First-principles data

Crystal & Space group & System & Theory & Remark & Result \\
\hline
tetragonal BaPbSn$_{2}$O$_{6}$ & P4/mmm & - & revTPSS & doubtful & hole effective mass (harmonic mean over directions) 1.421 m_0 \\
rhombohedral BiSbO$_{3}$ & R-3 & - & DFT-r2SCAN & - & hole effective mass (harmonic mean over directions) 1.271 m_0 \\
rhombohedral PbSnSe$_{2}$ & R3m & - & rev-vdW-DF2 & doubtful: the gap is so narrow that the bands may be inverted & hole effective mass (harmonic mean over directions) 0.398 m_0 \\
MgO & - & under uniaxial strain of +1.5% in the [110] direction, other dimensions fixed & GLLB-SC & - & hole effective mass (harmonic mean over directions) 1.095 m_0 \\
BaAl2HfO6 & P4/mmm & at 5 GPa & revTPSS & doubtful & hole effective mass (harmonic mean over directions) 1.792 m_0 \\
rhombohedral Rh$_{2}$O$_{3}$ & R-3c & - & PW91 & - & hole effective mass (harmonic mean over directions) 2.242 m_0 \\
orthorhombic Na$_{3}$PAs$_{2}$Br$_{2}$ & Fmm2 & - & r²SCAN+rVV10 & - & hole effective mass (harmonic mean over directions) 0.646 m_0 \\
tetragonal CdSnO$_{2}$ & P4mm & pressure: 1.5 GPa & rev-vdW-DF2 & - & hole effective mass (harmonic mean over directions) 0.644 m_0 \\
ZrSi4C5 & R3m & - & DFT-PBEsol & doubtful & hole effective mass (harmonic mean over directions) 0.812 m_0 \\
hexagonal WMoS$_{4}$ & P-6m2 & - & GLLB-SC & - & hole effective mass (harmonic mean over directions) 0.670 m_0 \\
monoclinic Na$_{3}$AlP$_{2}$ & C2/c & -1.5% (001) biaxial strain & DFT-PBEsol & doubtful: it relaxed to a cell whose proportions differ from the given one's by over 8% & hole effective mass (harmonic mean over directions) 1.471 m_0; E$_{strain}$ 2.134 meV per atom; mean in-plane stress σ$_{∥}$ (positive = tensile) -0.825 GPa \\
trigonal In$_{2}$GaAlN$_{4}$ & P3m1 & +1% (0001) biaxial strain & DFT (LDA) & - & hole effective mass (harmonic mean over directions) 0.288 m_0 \\
cubic perovskite CaTiO$_{3}$ & - & - & DFT-PBEsol & doubtful & hole effective mass (harmonic mean over directions) 1.146 m_0 \\
tetragonal Ba$_{3}$Zr$_{2}$SnO$_{9}$ & P4/mmm & - & vdW-DF2 & doubtful & hole effective mass (harmonic mean over directions) 1.465 m_0 \\
trigonal Mg$_{6}$S$_{5}$Se & P3m1 & - & DFT-PBEsol & - & hole effective mass (harmonic mean over directions) 0.704 m_0 \\
rhombohedral LaBi$_{2}$FeO$_{6}$ & R3 & pressure: 10 GPa & DFT-PBEsol & doubtful & hole effective mass (harmonic mean over directions) 2.209 m_0 \\